{"compound": "rhombohedral Sc4N3", "space_group": "#166", "method": "phonons alone in PBEsol, at 300 K", "300 K mean free path of conduction electrons [nm]": 15.1}
{"compound": "tetragonal Mg4PdCu", "space_group": "#97", "method": "phonons alone in PBEsol, at 300 K", "300 K mean free path of conduction electrons [nm]": 18.4}
{"compound": "tetragonal SrCuAl3", "space_group": "#107", "method": "phonons alone in PBEsol, at 300 K", "300 K mean free path of conduction electrons [nm]": 12.3}
{"compound": "rhombohedral Na2TaWO6", "space_group": "#148", "method": "phonons alone in PBEsol, at 300 K", "300 K mean free path of conduction electrons [nm]": 18.1}
{"compound": "CaGaC3", "space_group": "P6/mmm", "method": "phonons alone in PBEsol, at 300 K", "300 K mean free path of conduction electrons [nm]": 15.2}
{"compound": "cubic CaMgNi2H6", "space_group": "#225", "method": "phonons alone in PBEsol, at 300 K", "300 K mean free path of conduction electrons [nm]": 23.4}
{"compound": "Sc2SnN", "space_group": "P63/mmc", "method": "phonons alone in PBEsol, at 300 K", "300 K mean free path of conduction electrons [nm]": 13.2}
{"compound": "monoclinic ordered NiGe0.25Si0.75", "space_group": "#6", "method": "phonons alone in PBEsol, at 300 K", "300 K mean free path of conduction electrons [nm]": 14.4}
{"compound": "trigonal CuPdTe2", "space_group": "#164", "method": "phonons alone in PBEsol, at 300 K", "300 K mean free path of conduction electrons [nm]": 7.7}
{"compound": "Zr2AsP", "space_group": "P63/mmc", "method": "phonons alone in PBEsol, at 300 K", "300 K mean free path of conduction electrons [nm]": 14.4}
{"compound": "hexagonal Mg2HfB6", "space_group": "#191", "method": "phonons alone in PBEsol, at 300 K", "300 K mean free path of conduction electrons [nm]": 15.2}
{"compound": "Sc3N2", "space_group": "P-3m1", "method": "phonons alone in PBEsol, at 300 K", "300 K mean free path of conduction electrons [nm]": 12.4}